{"formula": "CuSnGeO5", "sg": "C2/c", "xc": "DFT (PBEsol)", "volume per atom [Å³/atom]": 12.0}